Simulation summary

A Si-on-Ta substitution in N2TaTi in I41/amd (alloy with ordered site occupancies) was studied in PBEsol on r²SCAN geometries (remark: not checked against measurements), where its dissolution energy of Si with elemental bulk Si and Ta as reference states equals 2.05 eV.
An O-on-Te substitution in alpha-germanium telluride in R3m was studied in HSE (remark: this method missed its lab check), where its highest stable charge state equals 0.00 e.
Within PBEsol ΔSCF on r²SCAN+rVV10 geometries, a C atom (in C6H15NSi; bonded to H, N and 2 C; one of 2 alike) of reacted SiH3(NiPr2) (split into C6H15NSi (on Co) and 2 × H (on Co)) on Co(0001) (clean surface) (at a coverage of 1.19/nm²) (remark: not checked against measurements; other products may be lower; the hole is probably overscreened in this small cell) is found to have a core-level C 1s binding-energy shift (relative to C bonded to H, N and 2 C in gaseous SiH3(NiPr2), after adding the adsorbate-free surface's work function) of -0.35 eV.
Within DD-r²SCAN, a pair made of a Li-on-Zn substitution and a F interstitial defect in IGZO in P2/m (ordered cations, spin moment of 4 μB in the +2 charge state and 3 μB in the +1 charge state) (remark: the same atoms are lower as another defect) is found to have a trap level E_t − E_v (+/2+) of 0.66 eV and a trap depth E_c − E_t (+/2+) of 3.42 eV.
The band of the umbrella of CH3 bonded to N (mixed with the antisymmetric deformation of CH3 bonded to N; 7 modes per cell) at the reacting site after the step Mg-O-H* + Hf(NMe2)4 → Mg-O-Hf(NMe2)3* + HNMe2 (earlier: MgCp2 binds at O-H and loses Cp as CpH, then H2O replaces the grafted group's Cp with OH, releasing CpH) on α-cristobalite SiO2(101) slab bearing 4.9 single silanols (≡Si-OH) per square nanometer of surface (1.6 nm² per periodic cell) was studied in rev-vdW-DF2 (remark: not checked against measurements; the product may have lower forms), where its surface-normal component of the infrared intensity per cell equals 3.0 km/mol.
Within HSE06 ΔSCF on r²SCAN+rVV10 geometries, a C atom (bonded to 2 O, and to Ge of the surface) of intact adsorbed CO2 on buckled-dimer Si0.5Ge0.5(100)p(2×2) surface without adsorbates (at a coverage of 0.82/nm²) (remark: one random arrangement of the alloy; less sure, as electrons probably drifted into a level that the hole pulls down) is found to have an E_B(C 1s) (adsorbate-free surface E_vac = 0, calibrated to one experimental line) of 292.14 eV.
Within r²SCAN+rVV10, the band of the torsion of CH3 bonded to N (6 modes per cell) at the reacting site after the step Ti(NMe2)4 → Ti(NMe2)3* + NMe2* on Ru(0001) (clean) (1.0 nm² per periodic cell) (remark: the product may have lower forms) is found to have a share of the assigned vibration in the band of 46 %.
Within r²SCAN on HSE06 geometries, a pair made of a Ti-on-Al substitution and an Y-on-Al substitution in w-aluminum nitride (charge 0, spin 1/2, about Cs symmetry, nucleus: N with 2 Al at 1.84 Å, 1 Ti at 2.01 Å and 1 Y at 2.16 Å, 2.01 Å from the atom with the most spin) is found to have a ¹⁴N quadrupole coupling constant e²qQ/h of -1.33 MHz and a N↑ − N↓ in the atom's Voronoi cell of 0.043 electrons.
Within rev-vdW-DF2, solid C6H18AsCl2NSi2 (SMILES C[Si](C)(C)N([As](Cl)Cl)[Si](C)(C)C) (crystal of discrete molecules packed in P-1, 2 f.u. in the primitive cell) is found to have a d_avg(As–Cl) of 2.283 Å, a d_avg(As–N) of 1.826 Å, a d_avg(Si–N) of 1.791 Å, a d_avg(Si–C) of 1.878 Å, a shortest intermolecular arsenic–chlorine contact distance of 3.37 Å and a shortest intermolecular chlorine–hydrogen contact distance of 2.69 Å.
Within rev-vdW-DF2, an ordered monolayer of the phosphonic acid C7H9O3P (R-PO(OH)2 → RPO3H* + ½ H2, R = benzyl) on pristine NiAl(110) (3.46 × 10¹⁴ molecules/cm², 2 per cell) is found to have an avg. no. of bonds to substrate of 2 per molecule and an average O–Al bond length (molecule–surface) of 1.90 Å.
near-interface Zn_Hf in an a-HfO2/a-InGaZnO4 stack (d = 0.5 Å from interface 2 into a-HfO2, local coordination 8 × O) was studied in HSE (remark: one site in one model; a metastable level; this method missed its lab check; includes rebonding), where its energy of the vertical -1 → -2 charge transition level measured from the valence band edge of amorphous InGaZnO4 equals 3.33 eV, its lattice relaxation energy following the vertical -1 → -2 transition equals 1.55 eV, its energy of the vertical -2 → -1 charge transition level measured from the valence band edge of amorphous InGaZnO4 equals 0.38 eV, its lattice relaxation energy following the vertical -2 → -1 transition equals 1.41 eV and its mass-weighted structural difference between the equilibrium geometries in charge states -1 and -2 equals 12.9 amu^½ Å.
A Pd-on-Mo substitution in 3R-molybdenum disulfide in R3m was studied in HSE (remark: less sure for a partly filled d or f shell; a lower state may be missing), where its trap level E_t − E_v (-/0) equals 0.51 eV and its trap depth E_c − E_t (-/0) equals 0.78 eV.
Within HISS, F on O's site in amorphous Ga-Zn oxide (Ga:Zn = 5:1) (at an O site originally bonded to Ga at 1.86 Å, Ga at 1.86 Å, Ga at 1.95 Å) (remark: a learned potential made the glass; not checked against measurements; one site in one model; one of its charges may have a lower form) is found to have a trap depth E_c − E_t (-/+) of 0.65 eV.
Mo_Zn-doped MgZnO2 (Pmc21) at 12.5% site fraction, 2.6×10²¹ Mo/cm³ (ordered alloy, periodic neutral dopants, undoped r2SCAN lattice, site symmetry m, no SOC) was studied in HSE06 on r²SCAN geometries (remark: not checked against measurements), where its calculated band gap E_g of the undoped host equals 3.845 eV.
The etch step (*Si)3SiI + I2(g) → (*Si)2SiI2 + *SiI (I2 breaking the Si-Si back bond) on Si(111), with one H on each top Si atom (1.15 nm² cell) was studied in rev-vdW-DF2//r²SCAN+rVV10 (remark: not checked against measurements; a ligand bridges two atoms, which the equation doesn't show; other bonds change too), where its reaction energy from separated reactants to product equals 1.84 eV.
Within LAK on r²SCAN geometries, a Ga atom (bonded to 4 O; 3.40 Å from the defect) at an O vacancy holding one H (charge -1; as H on metal; the missing O was bonded to 2 Ga and 2 Zn; nearest metals Zn at 1.8 Å, Zn at 2.2 Å, Ga at 2.7 Å, Ga at 3.1 Å and Ga at 3.4 Å) in amorphous In-Ga-Zn oxide (In:Ga:Zn = 1:3:6) (remark: such values missed their lab check; a learned potential made the glass; it may ionize in a larger cell; metals trap two of the electrons, and in HSE06 such forms are almost never as stable as charge +1) is found to have a C_Q(⁷¹Ga) of -20.8 MHz.